Calculated properties

## PdS2 on PtTe2
r2SCAN+rVV10 results
interfacial dipole step ΔV: 0.017 eV

## cubic Bi2Sn2O7 (110) on a pyrochlore Gd2Ti2O7 (110) substrate
r2SCAN+rVV10 results
interface dipole barrier: 0.42 eV

## P63/mmc Ti2AlN(0001) on Cm B4C(010)
r2SCAN+rVV10 results
interface dipole barrier: -0.32 eV

## GeH/BiTeBr vdW heterojunction
r2SCAN+rVV10 results
remark: unreliable, as it has next to no gap
interfacial dipole step ΔV: 0.012 eV